Compound  Symmetry  System  Functional  Calculated band gap [eV]
ScZrGa4  Imm2  -  HSE06  0.00
CaN6  Fddd  -  HSE06  4.78
PbCdSnS3  P3m1  (11-20) facet, 4.0 Å film  r²SCAN  2.19
Mg2Sn3GeO6  Cm  -  HSE06  2.52